First-principles data

Si0.52Ca0.29P0.11B0.08O1.72 glass by r2SCAN+rVV10 (remark: a learned potential made the glass; this method failed its lab check; its conductivities tend to be low) -> harmonic Allen-Feldman heat conductivity at 300 K 0.738 W m⁻¹ K⁻¹, thermal diffusivity at 300 K 0.390 mm²/s
C-Si-H-N glass (29 at.% Si, 26 at.% H and 9 at.% N, balance C, mass density 1.934 g cm⁻³) by r2SCAN+rVV10 (remark: a learned potential made the glass; this method failed its lab check; its conductivities tend to be low) -> harmonic Allen-Feldman heat conductivity at 300 K 0.682 W m⁻¹ K⁻¹, thermal diffusivity at 300 K 0.410 mm²/s
amorphous Hf95Nb5 oxide by r2SCAN+rVV10 (remark: a learned potential made the glass; this method failed its lab check; its conductivities tend to be low) -> harmonic Allen-Feldman heat conductivity at 300 K 0.887 W m⁻¹ K⁻¹, thermal diffusivity at 300 K 0.343 mm²/s
Ge0.33As0.17Te0.5 glass by r2SCAN+rVV10 (remark: a learned potential made the glass; this method failed its lab check; its conductivities tend to be low) -> harmonic Allen-Feldman heat conductivity at 300 K 0.144 W m⁻¹ K⁻¹, thermal diffusivity at 300 K 0.114 mm²/s
Si0.36Al0.35Y0.29O1.68 glass by r2SCAN+rVV10 (remark: a learned potential made the glass; this method failed its lab check; its conductivities tend to be low) -> harmonic Allen-Feldman heat conductivity at 300 K 0.893 W m⁻¹ K⁻¹, thermal diffusivity at 300 K 0.412 mm²/s
Ge0.18Sb0.17Se0.65 glass by r2SCAN+rVV10 (remark: a learned potential made the glass; this method failed its lab check; its conductivities tend to be low) -> harmonic Allen-Feldman heat conductivity at 300 K 0.147 W m⁻¹ K⁻¹, thermal diffusivity at 300 K 0.114 mm²/s
amorphous As21Ge5Te74 by r2SCAN+rVV10 (remark: a learned potential made the glass; this method failed its lab check; its conductivities tend to be low) -> harmonic Allen-Feldman heat conductivity at 300 K 0.128 W m⁻¹ K⁻¹, thermal diffusivity at 300 K 0.110 mm²/s
amorphous Hf59Ti31Si10 oxide by r2SCAN+rVV10 (remark: a learned potential made the glass; this method failed its lab check; its conductivities tend to be low) -> harmonic Allen-Feldman heat conductivity at 300 K 0.818 W m⁻¹ K⁻¹, thermal diffusivity at 300 K 0.329 mm²/s
Ge0.24As0.1Te0.42Se0.24 glass by r2SCAN+rVV10 (remark: a learned potential made the glass; this method failed its lab check; its conductivities tend to be low) -> harmonic Allen-Feldman heat conductivity at 300 K 0.128 W m⁻¹ K⁻¹, thermal diffusivity at 300 K 0.106 mm²/s
Al0.8Li0.2O1.3 glass by r2SCAN+rVV10 (remark: a learned potential made the glass; this method failed its lab check; its conductivities tend to be low) -> harmonic Allen-Feldman heat conductivity at 300 K 1.46 W m⁻¹ K⁻¹, thermal diffusivity at 300 K 0.590 mm²/s
amorphous Hf42Ti35La18Si5 oxide by r2SCAN+rVV10 (remark: a learned potential made the glass; this method failed its lab check; its conductivities tend to be low) -> harmonic Allen-Feldman heat conductivity at 300 K 0.799 W m⁻¹ K⁻¹, thermal diffusivity at 300 K 0.327 mm²/s
As0.49Te0.4Se0.11 glass by r2SCAN+rVV10 (remark: a learned potential made the glass; this method failed its lab check; its conductivities tend to be low) -> harmonic Allen-Feldman heat conductivity at 300 K 0.136 W m⁻¹ K⁻¹, thermal diffusivity at 300 K 0.105 mm²/s
Zn0.68W0.2Ge0.12O1.52 glass by r2SCAN+rVV10 (remark: a learned potential made the glass; this method failed its lab check; its conductivities tend to be low) -> harmonic Allen-Feldman heat conductivity at 300 K 0.623 W m⁻¹ K⁻¹, thermal diffusivity at 300 K 0.252 mm²/s
Al0.6La0.34Ta0.06O1.56 glass by r2SCAN+rVV10 (remark: a learned potential made the glass; this method failed its lab check; its conductivities tend to be low) -> harmonic Allen-Feldman heat conductivity at 300 K 0.831 W m⁻¹ K⁻¹, thermal diffusivity at 300 K 0.376 mm²/s
Al0.54Hf0.25La0.21O1.62 glass by r2SCAN+rVV10 (remark: a learned potential made the glass; this method failed its lab check; its conductivities tend to be low) -> harmonic Allen-Feldman heat conductivity at 300 K 0.854 W m⁻¹ K⁻¹, thermal diffusivity at 300 K 0.361 mm²/s
Ta0.72Hf0.15Zr0.13O2.36 glass by r2SCAN+rVV10 (remark: a learned potential made the glass; this method failed its lab check; its conductivities tend to be low) -> harmonic Allen-Feldman heat conductivity at 300 K 0.731 W m⁻¹ K⁻¹, thermal diffusivity at 300 K 0.319 mm²/s